DFT results

Task: estimate the r²SCAN result for Mg₄InGa₇Te₁₆ (P1).
Answer: magnetization M 0.00 μB per atom

Task: estimate the r2SCAN+rVV10 result for CsAg₃I₄ (C2/m).
Answer: mass density 5.47 g/cm3 and cohesive energy (E_coh) 2.66 eV/atom

Q: What does RPBE give for Cu₄Pd₁₂Se₃S₄(110) surface (I4̄3m)?
A: The hydrogen adsorption energy calculated with the RPBE functional is -0.37 eV.

Q: What does HSE06+D3 give for NaSnN (R3m)?
A: The formation energy from the elements is -0.17 eV/atom.

Q: What does r2SCANh give for Hf8Zr12O37S (P1)?
A: The computed E_g is 1.82 eV.

Task: estimate the r²SCAN result for Y₇Pd₃(213̄0) surface (P6₃mc).
Answer: surface energy per unit area 1.11 J m-2

Q: What does r²SCAN give for ThFe3Hg2 (P6/mmm)?
A: The formation energy from the elements is 0.20 eV/atom.

Q: What does r²SCAN give for the (100) surface of Li2UMo2O10 (P-1) (on: anion)?
A: The ΔE_H* (anion site) is -0.21 eV.

Q: What does r²SCAN give for LuYSc₂O₆ (R3̄)?
A: The magnetization M is 0.00 μB per atom.

Task: estimate the r²SCAN result for Th₂U₂Hf₅P₁₀(1̄11) surface (P1̄).
Answer: surface energy per unit area 1.14 J m-2

Task: estimate the r²SCAN result for Ti₃VO₆ (R3̄).
Answer: atomic volume 10.3 Å^3/atom

Task: estimate the r²SCAN result for Ag₂HgGeSeS₃(001) surface (Cm).
Answer: surface energy per unit area 0.28 J m-2